Simulation summary

| formula | space group | case | theory | remark | result |
|---|---|---|---|---|---|
| AgGaSnO4 | I-4, no. 82 | - | DFT-PBEsol | without LO-TO splitting | highest phonon wavenumber at q = 0 (without LO–TO splitting) 735 cm^-1 |
| YScIn2N4 | P4/mmm | - | RS-DDH | - | calculated electronic band gap 0.65 eV |
| CsRbIn2O2 | Cm, no. 8 | - | DFT-PBEsol | without LO-TO splitting | highest phonon wavenumber at q = 0 (without LO–TO splitting) 382 cm^-1 |
| GdCo3B2 | P6/mmm, no. 191 | - | DFT-PBEsol | - | density of states within about 0.4 eV of the Fermi energy 0.635 states/eV per atom; spin polarization ratio near the Fermi energy 4.45 %; maximum site-projected spin moment 6.959 Bohr magnetons |
| In4N3P | Cm, no. 8 | - | DFT-PBEsol | - | ΔEf 0.03 eV atom⁻¹ |
| LaRhGe | P4/nmm | - | DFT-r2SCAN | doubtful | electrical resistivity at 300 K 74.8 μΩ-cm |
| Y2ScInN4 | Pmmm | - | DFT-HSE06 | - | calculated electronic band gap 1.77 eV |
| CdZnSSe | P-6m2 | - | DFT-r2SCAN | - | ΔEf -0.60 eV atom⁻¹ |
| ZrTi5Ga2N2 | Amm2 | - | DFT-r2SCAN | - | volume per atom 14.1 Å^3/atom |
| ScHfAuZn | P4mm, no. 99 | - | DFT-r2SCAN | - | volume per atom 18.7 Å^3/atom |
| ZrS3 (zirconium trisulphide) | P21/m, no. 11 | (001) plane strained biaxially by -3.6% | PET-OMat-S+D3(BJ) (machine-learned potential) | - | volume per atom 19.2 Å^3/atom |
| Cu2ZrCl6 | R-3 | - | r2SCAN+D3(BJ) | - | volume per atom 22.7 Å^3/atom |
| Hf3Te2 | I4/mmm | -0.75% biaxial strain in the (001) plane | r2SCAN+D3(BJ) | - | volume per atom 24.4 Å^3/atom |
| InMoO4F | C2/m, no. 12 | - | DFT-r2SCAN | - | ε(0) 6.0 |
| Sc2InGaN4 | Cmmm, no. 65 | - | DFT-HSE06 | - | calculated Eg^dir 1.705 eV |
| NaAgGa2Te4 | I-4 | - | DFT-PBEsol | doubtful: the cell and its end members may not have kept one structure | mixing enthalpy with respect to I-42d AgGaTe2 and I-42d NaGaTe2 27.72 meV per atom |